DFT results

4H-silicon carbide, substitutional Sc impurity at the Si site complexed with a vacant C site, 4H polytype, charge 0, spin 1/2, on the hexagonal site of C and the quasi-cubic site of Si, about Cs symmetry, nucleus: Sc with 4 C at 2.13 to 2.91 Å, part of the defect, 2.84 Å from the atom with the most spin
functional: PBEsol on HSE06 geometries
remark: transition-metal guests' couplings missed their lab check
isotropic ⁴⁵Sc hyperfine coupling a: 6.42 MHz
axial ⁴⁵Sc hyperfine coupling b (A∥ = a + 2b): 12.4 MHz

OH-terminated amorphous HfO2 (6.7 OH nm⁻²), band of the bend of OH bonded to two Hf (the 2nd highest in wavenumber of 3 such; one mode per cell) at the reacting site before the step O-H* + SiMe3(NMe2) → O-SiMe3* + HNMe2, in-plane cell area of 1.2 nm²
functional: PBEsol
remark: such values missed their lab check in r2SCAN+rVV10; one small patch, and a learned potential made the glass
harmonic wavenumber: 747 cm-1

orthorhombic antipolar HfO2 (space group No. 61, Pbca) containing silicon on 3.12% and tin on 3.12% of its cation sites, zero pressure, one Hf30SiSnO64 SQS
functional: r²SCAN+rVV10
remark: not checked against measurements
energy relative to the polar Pca21 phase: -4.9 meV per formula unit

amorphous InZnO_x (In/Zn = 5/1), O atom (bonded to 3 In; 2.73 Å from the defect) at two interstitial H from a split H2 (charge 0; as one H on metal and a hydroxyl; the metals nearest to either H are In at 1.8 Å, Zn at 2.3 Å, In at 2.6 Å, In at 2.8 Å and In at 3.2 Å)
functional: LAK on r²SCAN geometries
remark: such values missed their lab check; a learned potential made the glass
quadrupole coupling C_Q of ¹⁷O: 3.00 MHz